[HSE06] theta-Al2O3 in C2/m, vacancy of Al, charge +1, spin 1, on the Al site with 4 O at a mean 1.77 Å, about C1 symmetry, nucleus: O with 1 O at 1.32 Å and 1 Al at 2.07 Å, 6.5 Å from the atom with the most spin (remark: the state is in doubt): isotropic ¹⁷O hyperfine coupling a = -27.4 MHz, axial ¹⁷O hyperfine coupling b (A∥ = a + 2b) = -51.1 MHz, quadrupole coupling eQVzz/h of ¹⁷O = 16.5 MHz, field-gradient asymmetry η = 0.76, net spin on the atom (in its Voronoi cell) = 0.588 electrons, net s spin on the atom (in its PAW sphere) = 0.011 electrons
[HSE06] monoclinic HfO2, (V_O–H_i) defect complex, charge -2, spin 1/2, on the O site with 4 Hf at a mean 2.20 Å, about C1 symmetry, nucleus: O with 4 Hf at 2.11 to 2.27 Å, 2.27 Å from the atom with the most spin: isotropic ¹⁷O hyperfine coupling a = -6.03 MHz, axial ¹⁷O hyperfine coupling b (A∥ = a + 2b) = -2.90 MHz, net spin on the atom (in its Voronoi cell) = 0.040 electrons, net s spin on the atom (in its PAW sphere) = 0.001 electrons, net p spin on the atom (in its PAW sphere) = 0.008 electrons
[HSE06] alpha-quartz SiO2, C_Si center, charge +1, spin 1/2, about C1 symmetry, nucleus: O with 1 Si at 1.66 Å, with the most spin: isotropic ¹⁷O hyperfine coupling a = -39.0 MHz, axial ¹⁷O hyperfine coupling b (A∥ = a + 2b) = -135 MHz, quadrupole coupling eQVzz/h of ¹⁷O = -15.9 MHz, field-gradient asymmetry η = 0.47, net spin on the atom (in its Voronoi cell) = 0.931 electrons, net s spin on the atom (in its PAW sphere) = 0.012 electrons